Calculated properties

At the PBEsol level, NbC on nitride planes Al·Al·Al·Al·Al·Al·Al·Al·Al·Al·Al on GaN at −2.4% strain, In in channel plane 4 (remark: planes in order from the GaN) shows a sheet carrier density of 18.3 10¹²/cm², an avg. barrier height of 2.11 eV, a smallest out-of-plane buckling of a nitride atomic layer of 0.60 Å, a 2DEG depth of 7.94 Å and an intersubband spacing of 1.18 eV.

At the PBE level, CsBa4Pt5 in Cmcm shows a crystal density of 8.55 g/cm^3, a decomposition energy ΔEd (compound minus competing phases) of 51 meV atom⁻¹, an E_coh of 4.25 eV atom⁻¹ and a density of states at the Fermi level of 0.30 per eV per atom.

According to VASP (PBEsol), Ge:Ga (N_Ga = 10^20.7 cm⁻³, T_growth = 700 °C) has a log10 p (cm^-3) of 20.70 and an acceptor transition level relative to the VBM of 0.00790 eV.

According to r²SCAN, Li2WO4 in R-3 has a net magnetic moment μ of 0.00 Bohr magnetons per atom.

At the r²SCAN level, LaRhIn in P-62m shows a net magnetic moment μ of 0.00 Bohr magnetons per atom.

According to r²SCAN+rVV10, CaLaNi4 in F-43m has a heat of formation of -0.20 eV atom⁻¹.

According to r²SCAN, Ba2Ru2HgAs2 in I4/mmm has a crystal density of 7.69 g/cm^3, a decomposition energy ΔEd (compound minus competing phases) of 30 meV atom⁻¹, an E_coh of 4.04 eV atom⁻¹ and a density of states at the Fermi level of 0.51 per eV per atom.

According to VASP (PBEsol with hybrid band edges), InP doped to 10^18.3 cm⁻³ with zinc, grown at 475 °C in 10^−1 bar of hydrogen with the anion chemical potential a fraction 0.33 of the way from the anion-poor to the anion-rich limit, and subsequently annealed at 475 °C has a log10 p (cm^-3) of 17.06, an acceptor transition level relative to the VBM of 0.0341 eV, a log10 of the compensating charge density in cm⁻³ of 17.9 and a dopant chemical potential relative to saturation of 0.0826 eV.

At the r²SCAN+rVV10 level, K2PtPb in P63/mmc shows a net magnetic moment μ of 0.00 Bohr magnetons per atom.

According to VASP (PBEsol, Makov-Payne), Sn-doped Al48N48 under +1% strain has a depth of the (+/−) charge transition level of 0.656 eV, a U (correlation energy) of -0.242 eV and an optical ionisation energy (E_opt) of 1.82 eV.

At the r²SCAN level, TiCuSn in P63mc shows a V/N of 16.8 A^3/atom.

According to HSE06, LiBiF6 in R-3 has a computed minimum direct band gap of 5.20 eV.